Calculated properties

Ni₁₆Si₃₁B [I4̄3m]
functional: r2SCAN
ρ: 4.92 g/cm3
energy relative to competing phases: 27 meV atom⁻¹
E_coh: 5.02 eV/atom
N(EF): 0.25 per eV per atom